Calculated properties

* B3 aluminum antimonide, Co atom occupying an Al lattice site (Co_Al), charge state -1, 3 unpaired electrons, free-carrier scattering neglected, defect concentration 1 × 10²⁰ cm⁻³: PBEsol (partly with r²SCAN force constants) + T-matrix and Boltzmann transport (remark: the same calculation in r2SCAN missed its lab check on dopants that give free carriers; the defect's scattering is probably a little low; leaves out scattering by the defect's spin or reorientation) average phonon-defect scattering rate at 0.5 THz 0.032 ns⁻¹, average phonon-defect scattering rate at 1 THz 0.73 ns⁻¹, average phonon-defect scattering rate at 1.5 THz 6.8 ns⁻¹, average phonon-defect scattering rate at 2 THz 16 ns⁻¹, average phonon-defect scattering rate at 3 THz 7.4 ns⁻¹
* gaseous TaCl4(NiPr2), name: tetrachloro(diisopropylamido)tantalum: PBE0-D3(BJ)//ωB97X-D3(BJ) (remark: not checked against measurements) ionisation energy (vertical) 8.92 eV, electron affinity (vertical) 1.59 eV, adiabatic electron affinity 1.84 eV, vertical detachment energy (VDE) of the anion 2.08 eV
* N₆Ta₅ in P6₃/mcm, interstitial Ag atom (Agᵢ): optB86b-vdW on r²SCAN geometries (remark: not checked against measurements) solution energy of Ag relative to bulk Ag 4.45 eV
* bare Rh(111), surface Rh atom (bonded to H and 9 Rh; level with the adsorbate-free surface's top heavy atom; one of 3 alike) beside the adsorbed product of the step H2O → OH* + H* (H2O dissociates at a bond to H), coverage 1.01 per nm²: RPBE ΔSCF on r²SCAN+rVV10 geometries (remark: the product may have lower forms) Rh 3d5/2 core-level binding energy (CLBE, Fermi-level reference, aligned to one measured peak) 306.81 eV, Rh 3d5/2 CLS relative to the substrate component -0.41 eV
* wurtzite aluminum nitride in P6₃mc, Zr atom occupying an Al lattice site neighboring a Ca atom occupying an Al lattice site (Zr_Al–Ca_Al), charge +1, spin 1/2, about C1 symmetry, nucleus: N with 4 Al at 1.85 to 1.90 Å, 2.76 Å from the atom with the most spin: PBEsol on HSE06 geometries isotropic hyperfine parameter A_iso of ¹⁴N 2.40 MHz, ¹⁴N anisotropic hyperfine constant b (A∥ = a + 2b) 4.28 MHz, ¹⁴N quadrupole coupling constant e²qQ/h -0.10 MHz, atomic spin population (Voronoi partitioning) 0.080 electrons
* diamond-cubic Ge in Fd-3m, As on Ge's site next to a vacancy of Ge, at the measured lattice, charge -2, spin 1/2, about Cs symmetry, nucleus: Ge with 4 Ge at 2.46 to 2.51 Å, 4.45 Å from the atom with the most spin, mean of 2 alike: HSE06 hybrid DFT (remark: probably depends on the cell's size; sensitive to the k-mesh) atomic spin population (Voronoi partitioning) 0.013 electrons, PAW-sphere s spin population of the atom 0.002 electrons, l = 1 component of the spin population in the atom's PAW sphere 0.007 electrons
* a single Ni adatom on bare TiC(100), unreacted with the surface: RPBE (remark: the same calculation in r2SCAN+rVV10 missed its lab check) atomic binding energy to the surface, referenced to the atom in vacuum (positive if bound) 2.83 eV
* non-crystalline HfO₂ layer over a non-crystalline Al₂O₃ underlayer, O vacancy (charge -2; spin moment 2 μB; 5.1 Å into the amorphous HfO2 from the interface; nearest its centre are Hf at 1.9 Å, Hf at 2.2 Å and Hf at 2.2 Å) in a stack: PBEsol on HSE06 geometries (remark: atoms' shifts narrowly missed their lab check; one small model of the interface; includes a wider rearrangement of the stack) defect-induced initial-state O 1s core-level shift for one atom 3.3 Å from the defect center -0.48 eV, defect-induced initial-state O 1s core-level shift for one atom 3.6 Å from the defect center -0.31 eV, mean initial-state Hf 4f core-electron binding energy shift (ΔCEBE) induced by the defect on 2 atoms lying 3.8 Å from its centre -0.12 eV
* single Sr atom on freestanding monolayer 1H-WS₂ with one W and three adjacent S atoms removed from the upper face: HSE06+rVV10 on r²SCAN+rVV10 geometries (remark: not checked against measurements; leaving the opening costs more) Eb(top→bottom) through the sheet, referenced to the landing site 1.82 eV, permeation barrier through the sheet from the lower side, relative to the adsorption site where the atom lands 1.92 eV
* the reaction Al(CH3)2ClF* → Al(CH3)2F* + Cl* on Al/Ru-terminated RuAl(110): harmonic transition-state theory on rev-vdW-DF2 (remark: this method missed its lab check on barriers; an adsorbate has partly split) lg(k_fwd/s⁻¹) at 200 °C 12.1, lg(k_fwd/s⁻¹) at 300 °C 12.2, lg(k_fwd/s⁻¹) at 400 °C 12.2
* InGaZnO₄ in the amorphous state, H atom (neighbours Zn at 1.66 Å (which has 3 O), Zn at 1.81 Å (3 O); nearest O at 2.27 and 2.46 Å) at an O vacancy with one H 2.5 Å away (charge 0; as H on metal; the missing O was bonded to 2 In and 2 Zn; the metals nearest to the vacant site are In at 2.3 Å, Zn at 2.4 Å, Zn at 2.4 Å, In at 2.8 Å and Zn at 2.9 Å): HSE06 on r²SCAN geometries (remark: not checked against measurements; a learned potential made the glass; it may ionize in a larger cell; this form is never the stable one in HSE06) Fermi contact term of the ¹H hyperfine interaction 14.7 MHz, smallest-magnitude principal value of the ¹H hyperfine tensor 14.1 MHz, intermediate-magnitude principal value of the ¹H hyperfine tensor 14.2 MHz, largest-magnitude eigenvalue of the ¹H hyperfine matrix 15.7 MHz
* amorphous In-Ga-Zn oxide (In:Ga:Zn = 3:1:2), O atom (bonded to 3 In and 1 Ga; 3.23 Å from the defect) at an O vacancy (charge 0; the missing O was bonded to 1 In and 2 Zn; nearest metals Zn at 1.7 Å, Zn at 1.8 Å, In at 1.8 Å, In at 3.2 Å and Ga at 3.5 Å): HSE06 on r²SCAN geometries (remark: such values missed their lab check; a learned potential made the glass) ¹⁷O quadrupolar coupling constant C_Q 3.12 MHz
* otherwise uncovered (110) GaAs at a lateral lattice strain of +3.0%, reaction CH3* + H* → CH4(g) (recombinative desorption) at two bonded surface atoms (Ga-CH3 and As-H), periodic surface cell, 1.44 nm²: r²SCAN+rVV10 (remark: this method missed its lab check on barriers; a higher saddle may lie on the way) reaction barrier 1.58 eV, barrier for the back reaction of the adsorbed products 1.85 eV
* the aqueous cleavage of the Si-Ge bond of SiH(GeH3)(OH)-GeH3 (a cluster model of SiGe) by acid hydrolysis with H3O⁺, 3 further explicit waters, etchant at 1 mol/L, direct path with no adduct: ωB97M-V/SMD//B3LYP-D4 (remark: this method missed its lab check; probably too high, as the hydronium must stay beside the bond) electronic energy ΔE of the prereaction complex referenced to the free reactants -37.3 kJ/mol, electronic energy of the first transition state relative to the separated reactants (Si-O forms, Si-Ge breaks and H transfer) 63.7 kJ/mol, electronic energy of the post-cleavage intermediate (new group on the central atom) minus the sum of the electronic energies of the isolated reactants 54.7 kJ/mol, electronic energy ΔE of the second TS (transfer of 2 H) measured from the separated reactants 61.9 kJ/mol, product complex (PC) electronic energy relative to infinitely separated reactants -99.9 kJ/mol
* amorphous indium zinc oxide with an atomic In:Zn ratio of 1:3, In atom (bonded to 4 O at 2.04 to 2.08 Å), pristine, quenched model 7: LAK on r²SCAN geometries (remark: such values missed their lab check, which had only other elements; a learned potential made the glass) quadrupole coupling constant C_Q of ¹¹⁵In -181 MHz
* reaction Ru(EtCp)(dmpd)* + O* → Ru(EtCp)* + CH3C(CH2)CHC(CH3)CH2O* on Ru(10-11), dmpd: 2,4-dimethylpentadienyl: r²SCAN+rVV10//rev-vdW-DF2 (remark: the same calculation in rev-vdW-DF2 missed its lab check; only an estimate, as no saddle converged) activation energy relative to the separately adsorbed reactants 0.61 eV
* dissociation of adsorbed Ir(EtCp)(cyclo[CCH₂CH₂CHCHCH₂CH₂CH]) into adsorbed Ir(EtCp) and adsorbed cyclo[CCH₂CH₂CHCHCH₂CH₂CH] on iridium(100): harmonic transition-state theory on RPBE//rev-vdW-DF2 (remark: an adsorbate's ring lies on the surface, and has nearly left its metal; the saddle has no imaginary mode on a rigid slab; the barrier may be too low, as DFT didn't follow the whole path) lg(k_fwd/s⁻¹) at 200 °C 3.2, lg(k_fwd/s⁻¹) at 300 °C 4.9, lg(k_fwd/s⁻¹) at 400 °C 6.0
* a-SiOₓ (x = 1.75, Si₄₀O₇₀ model), one triplet O2 molecule: r²SCAN+rVV10 (remark: not checked against measurements; the glass is a bond-switching model; the search can miss sites where the gas takes an electron or reacts) energy of solution at the energetically preferred site (w.r.t. the free gas, negative means bound, median of 5 model cells) -0.30 eV, energy of solution from the free gas into the most stable site, zero-point energy included (negative if bound, median of 5 simulation cells) -0.29 eV
* amorphous indium zinc oxide with an atomic In:Zn ratio of 2:1, O atom (bonded to 2 In and 1 Zn; to 3 In and 1 Zn without the defect; 2.86 Å from the defect) at interstitial H (charge -1; as H on metal; nearest metals In at 1.8 Å, In at 1.9 Å, Zn at 2.9 Å, In at 3.0 Å and In at 3.2 Å): HSE06 on r²SCAN geometries (remark: such values missed their lab check; a learned potential made the glass; usually not the lowest form at this charge) ¹⁷O quadrupolar coupling constant C_Q 3.84 MHz
* zinc-blende ZnSe in F4̄3m, Zn vacancy neighboring a Se vacancy (V_Zn–V_Se), lowest formation energy configuration for each q: DD-r²SCAN (remark: not checked against measurements) charge-state +1 relaxation volume, Fermi level pinned to the valence band edge 7.3 Å3, Ω_rel for q = +1 with EF at the conduction-band minimum 18.5 Å3, biaxial strain coefficient of the defect formation energy ((001) plane, tensile positive), lowest value over all orientations, charge state +1, Fermi energy at the valence-band edge -51 meV/%, (dE_f/dε_∥)_max over orientations, (001) biaxial strain, tension positive, q = +1, EF = E_VBM -12 meV/%, rate of change of the formation energy with uniaxial-stress tensile strain along [110], q = +1, Fermi energy at the valence band edge, lowest value over orientations -38 meV/%, strain coefficient of the formation energy (tension positive) for uniaxial loading along [110] with free lateral relaxation, most positive over orientations, charge +1, Fermi level at EV 3 meV/%
* gas-phase reaction MoCp2 + Si(OH)2(OSiH3)2 → MoH(OSi(OH)(OSiH3)2)Cp2, second reactant: a molecular model of a geminal silanol; surface modeled: silica: PBE0-D3(BJ)//ωB97X-D3(BJ) (remark: not checked against measurements) ΔH‡ (298 K, triplet path, vs. separated reactants) 68.2 kJ/mol
* adsorbate-free Pt(111), Ru atom (bonded to 4 O) of intact adsorbed RuO4, at a coverage of 0.94/nm²: RPBE ΔSCF on r²SCAN+rVV10 geometries (remark: its lab check passed, but had no case like this; its calibration, in a metal, may not carry over; less sure for a transition metal in a compound) Ru 3d5/2 core-level binding energy (CLBE, Fermi-level reference, aligned to one measured peak) 282.64 eV
* pristine TiN (100) facet, surface N atom (bonded to 5 Ti, and to Si of the adsorbate; 0.3 Å above the adsorbate-free surface's top heavy atom) beside the adsorbed product of the step SiMe3(NHSiMe3) → SiMe3* + NHSiMe3*, at a coverage of 0.86/nm²: PBEsol ΔSCF on r²SCAN+rVV10 geometries (remark: its lab check passed, but had no case like this; the program warned about the relaxation's electronic state; the product may have lower forms) N 1s core-level binding energy (CLBE, Fermi-level reference, aligned to one measured peak) 397.73 eV, N 1s CLS relative to the substrate component 0.30 eV
* an O vacancy with added Cl near the interface of amorphous HfO2 on amorphous SiO2, 5.5 Å into the amorphous HfO2 from interface 1: HSE06 hybrid DFT (remark: one site in one model; the glass itself may hold the carrier; includes a wider rearrangement of the stack; its depth differs with its charge; this method missed its lab check) 0/-1 CTL referenced to the VBM of amorphous HfO₂ 5.08 eV
* OH adsorbate on a bare β-Si₃N₄(101̄0) slab, coverage 0.76 × 10¹⁴ cm⁻², molecular state: r²SCAN+rVV10 shortest bond from adsorbate O to surface Si 1.62 Å, largest Δd(O-H) on adsorption -0.012 Å
* homogeneous gas-phase protolytic reaction between Hf(OH)₃F and H₂O producing Hf(OH)₄ and HF: transition-state theory with Eckart tunneling on ωB97M-V//ωB97X-D3(BJ) (remark: this method missed its lab check on rates) log₁₀ reaction probability per collision (100 °C, high-pressure limit) -7.4, log₁₀ reaction probability per collision (200 °C, high-pressure limit) -6.0, log₁₀ reaction probability per collision (300 °C, high-pressure limit) -5.4, log₁₀ reaction probability per collision (400 °C, high-pressure limit) -5.1
* the gas-phase dissociative electron attachment e⁻ + Fe(acac)3 → Fe(acac)2 + acac⁻, acac: acetylacetonato: PBE0-D3(BJ)//ωB97X-D3(BJ) (remark: not checked against measurements) 0 K thermochemical threshold energy -0.61 eV
* baddeleyite-type hafnium oxide, interstitial F atom neighboring a Nb atom occupying a Hf lattice site (Fᵢ–Nb_Hf), charge -2, spin 1, about C1 symmetry, nucleus: Hf with 7 O at 2.07 to 2.23 Å, 3.47 Å from the atom with the most spin: HSE06 hybrid DFT atomic spin population (Voronoi partitioning) 0.005 electrons, atomic d spin population ρd (PAW sphere) 0.005 electrons
* ZrSiO4 in I41/amd, Y on Zr's site next to a vacancy of O, charge +1, atom: O with 2 Si at 1.65 to 1.75 Å and 1 Zr at 2.33 Å, 4.2 Å from the defect: HSE06 ΔSCF on r²SCAN geometries (remark: such values missed their lab check) EB(O 1s) − EB(O 1s, perfect crystal) 1.62 eV
* the reaction Si(CH3)2(N(C(CH3)(NCH3))(CH3))* → Me-amd* + Si(CH3)2* on Co(0001), Me-amd: N,N'-dimethylacetamidinate: harmonic transition-state theory on rev-vdW-DF2 (remark: this method missed its lab check on barriers) lg(k_fwd/s⁻¹) at 200 °C 10.1, lg(k_fwd/s⁻¹) at 300 °C 10.6, lg(k_fwd/s⁻¹) at 400 °C 10.9, log10 of the reverse rate coefficient in s⁻¹ per surface site at 300 °C, for unit coverages of the reacting species 8.9
* AlInP₂ in P4̄m2, interstitial Au atom (Auᵢ): HSE06 hybrid DFT (remark: a lower state may be missing; this method missed its lab check) most positive stable charge state 1 e, lowest thermodynamically stable charge state -1 e
* AlOs in Pm3̄m, Br bound to the Al vacancy: r2SCAN meta-GGA (remark: not checked against measurements; the small cell strains the interstitial, raising its energy; the lone vacancy reconstructs, with one Os atom moved from its own site to a site of Al) base-10 logarithm of the number of vacancies per host atom needed to bind half of the bromine atoms at 100 °C -79.6, base-10 logarithm of the number of vacancies per host atom needed to bind half of the bromine atoms at 400 °C -44.1, base-10 logarithm of the number of vacancies per host atom needed to bind half of the bromine atoms at 800 °C -27.6